Computed values

| Formula | Symmetry | System | Functional | Lowest Γ-point phonon frequency excluding acoustic modes (imaginary reported as negative) [1/cm] |
|---|---|---|---|---|
| NaCeOsH6 | F-43m, No. 216 | at 8 gigapascals | GGA-PBEsol | 155.9 |